First-principles data

Task: estimate the r²SCAN+rVV10 result for MoCl4 in C2/m, No. 12.
Answer: mean shortest distance from Cl to any other atom 2.359 Å